First-principles data

Q: What does PBE give for SnSi<sub>5</sub>C<sub>6</sub> in P3m1 (external pressure of 6 GPa)?
A: The average electron effective mass is 0.41 mₑ.

Q: What does r2SCAN give for ordered TaTe<sub>0.25</sub>Se<sub>1.75</sub> in P3m1?
A: The computed bandgap energy is 0.00 eV.